Calculated properties

1. sinoite (Si₂N₂O), Ge interstitial migration, path: the lowest for long-range travel along one line, charge +2: DFT-r2SCAN (remark: not checked against measurements) E_m 0.68 eV, migration volume ΔV_m = ∂E_m/∂P 4.0 Å³, biaxial strain sensitivity of the activation energy for migration, (001) plane, tension positive -42 meV/%, strain coefficient of the migration energy under uniaxial tension along [100] 30 meV/%
2. Nb, diffusion of the Mn_Nb-v_Nb complex, path: the lowest for long-range travel: RPBE (remark: an unconfirmed saddle) E_m 1.06 eV
3. rock-salt ZrN, F interstitial migration, path: the lowest for long-range travel: DFT-r2SCAN (remark: not checked against measurements) E_m 1.77 eV, migration volume ΔV_m = ∂E_m/∂P 4.0 Å³, rate of change of the diffusion barrier with equibiaxial tensile strain in the (001) plane, lowest value over orientations -415 meV/%, strain derivative of the migration barrier for biaxial strain in the (001) plane (tensile positive), maximum over orientations 52 meV/%, (∂E_m/∂ε)_min over orientations, uniaxial stress along [100], tension positive -171 meV/%, max. dE_m/dε over orientations (uniaxial stress ∥ [100], tensile ε > 0) 213 meV/%
4. diffusion of the Al vacancy along the coincidence interface of Al-terminated θ-CuAl2(001) with two sheets of graphene, cell matching 3:20, misorientation 15°, strain on graphene 3.5%/-0.4%: rev-vdW-DF2 (remark: the same calculation in r2SCAN missed its lab check; an idealized interface) ΔE_m ([010]) 0.61 eV, ΔE_m ([1̄00]) 0.61 eV, migration barrier along the easiest direction, referenced to bulk 0.15 eV, migration barrier in the easiest direction minus the bulk's, plus the segregation energy -0.32 eV